{"compound": "copper magnesium vanadium oxide (CuMg₄V₂O₁₀)", "space_group": "C2", "method": "r²SCANh", "enthalpy of formation [eV per atom]": -2.5}
{"compound": "WB₂O₅", "space_group": "P2₁/c", "method": "r²SCAN+U", "calculated density [g/cm³]": 6.95, "signed distance to the hull of all other phases (positive above) [meV per atom]": 66}
{"compound": "Ag3VO4", "space_group": "Pnma", "method": "HSEsol", "enthalpy of formation [eV per atom]": -1.1}
{"compound": "molybdenum manganese carbide (MoMn₂C)", "space_group": "Cmcm", "method": "r²SCAN", "net magnetization [μ_B/atom]": 0.0}